Calculated properties

- Na₁₀TaGaP₆ in Cm: r²SCAN net magnetic moment μ 0.00 μ_B/atom